{"compound": "ordered HfS1.75Te0.25", "space_group": "#6", "system": "point defect Sb_Te, 1 in 4", "method": "PET-MAD-S 1.6 (machine-learned potential)", "remark": "doubtful: it includes the strain energy of another functional's geometry", "substitution energy [eV]": 1.62}
{"compound": "pyrite-type palladium diselenide", "system": "point defect Bi_Pd, 1 in 8", "method": "r2SCAN+SOC", "substitution energy [eV]": 1.12}
{"compound": "intermetallic HfAuAg", "space_group": "#129", "system": "point defect Ni_Au, 1 in 8", "method": "r²SCAN", "substitution energy [eV]": 0.75}
{"compound": "Ni3V2O8", "space_group": "Cmce", "system": "Pt substituting for Ni (site 2 of 2), 1 in 6", "method": "HSE06", "remark": "doubtful: the cell isn't fully relaxed", "substitution energy [eV]": 4.36}